AlB2-type ScB2 / CHGNet 0.3.0 (machine-learned potential) (remark: without LO-TO splitting) / highest zone-center phonon: 569 cm⁻¹
Hf2Ti6CN3 (C2/m), [100] axis strained uniaxially by -4.5% / PET-MAD-S 1.6 (machine-learned potential) / volume: 13.3 Å³ per atom